First-principles data

1. O_Se/V_Se complex (vacancy on the opposite side of the layer) in free-standing monolayer 2H-WSe2: HSE06 (remark: not checked against measurements) pair binding energy (neutral defects, energy cost of separating the pair) 0.18 eV
2. substitutional Ru–S vacancy complex, with Ru at the Mo site, in freestanding monolayer 2H-MoS2: HSE06 (remark: not checked against measurements) pair binding energy (neutral defects, energy cost of separating the pair) 1.70 eV
3. neighbouring C_B + V_N pair in unsupported monolayer h-BN: r2SCAN+rVV10 (remark: not checked against measurements) pair binding energy (neutral defects, energy cost of separating the pair) 2.03 eV